Calculated properties

r2SCAN meta-GGA predicts that rhombohedral Pt4K2Ge2F (space group R-3m, #166) has a net moment of 0.0 μB per atom. HSE06 hybrid DFT gives AuCl (space group I41/amd) a calculated least direct gap of 2.32 eV. r2SCAN+rVV10 predicts that triclinic MoCoCl5 (space group P-1, #2) has a density of 3.49 g/cm³, an energy above competing phases of 36 meV/atom and a cohesive energy of 3.65 eV/atom. r2SCAN meta-GGA predicts that rhombohedral V2Mg3O5 (space group R-3m, #166) has a net moment of 0.0 μB per atom. r2SCAN meta-GGA predicts that CaRu3B2 (space group P6/mmm) has a net moment of 0.3 μB per atom. r2SCAN+rVV10 predicts that hexagonal CoRbBr3 (space group P6_3/mmc, #194) has an energy of formation of -1.2 eV per atom. r2SCAN+U gives monoclinic FeLiF5 (space group C2/c, #15) a largest atomic moment of 3.24 μB, a magnetisation of 0.00 T and a lead of parallel spins over the best other order of -45 meV per magnetic atom. r2SCAN meta-GGA gives orthorhombic Be4BaO5 (space group Cmcm, #63) a calculated least direct gap of 5.74 eV. r2SCAN meta-GGA predicts that tetragonal CuCsF4 (space group I4/mcm, #140) has a density of 4.81 g/cm³, an energy above competing phases of -20 meV/atom and a cohesive energy of 3.55 eV/atom. r2SCAN meta-GGA predicts that tetragonal Rh2AcP2 (space group I4/mmm, #139) has a net moment of 0.0 μB per atom. DFT (PBE) gives monoclinic Fe2NiSr2N3 (space group C2/c, #15) a volume of 15 Å³ per atom. r2SCAN+rVV10 gives NaNiF4 (space group P21/c) an energy of formation of -2.4 eV per atom.